Computed values

* free-standing (100) slab of antipolar orthorhombic (Pbca) HfO2 with 6 cation layers, indexed on a 10.0 × 5.2 × 5.0 Å cell, with 1 H2O taken up on each face per 26 Å² cell: PBEsol on r2SCAN+rVV10 geometries (remark: the same calculation in r2SCAN+rVV10 missed its lab check; the bare film is only metastable) adsorption energy per H2O relative to the bare film (negative if favorable) -1.914 eV
* a free-standing (111) film of 5 cation layers cut from cubic (Fm-3m) ZrO2, with 2 × (O replaced by 2 F) on each face per 45 Å² cell: r2SCAN+rVV10 (remark: not checked against measurements; the film left that phase as it relaxed, and what it became depends on the search; the bare film was held to its symmetry) reaction energy relative to the bare film per O replaced by 2 F, consuming HF and releasing H2O (negative if favorable) -2.406 eV